{"compound": "GaAl₅P₆", "space_group": "Cm, No. 8", "system": "neutral aluminum vacancy (site 1 of 5), 36-site supercell", "method": "PBEsol+D3(BJ)", "remark": "doubtful: the moment doesn't fit the electron count, so bands are partly filled on this k-mesh", "theoretical widest gap in the density of states around EF [eV]": 1.488, "theoretical HOMO-LUMO energy gap ΔEHL [eV]": 0.000}
{"compound": "cubic CdSe", "space_group": "F-43m, No. 216", "system": "neutral selenium vacancy, 32-site supercell", "method": "GLLB-SC", "theoretical widest gap in the density of states around EF [eV]": 1.864, "theoretical HOMO-LUMO energy gap ΔEHL [eV]": 1.864, "lab value": "undoped CdSe (sphalerite, F-43m): band gap = 1.7 eV (300 K, direct)"}